Calculated properties

compound; space group; theory; density [g/cm³]; mean nearest-neighbour distance [Å]; lattice parameter along the a axis [Å]; cell parameter along the b axis [Å]; unit cell dimension c [Å]; β (conventional cell) [°]
Na3LiC2O6; Cm, monoclinic; GGA-PBEsol; 2.364; 1.615; 9.218; 5.108; 5.952; 100.9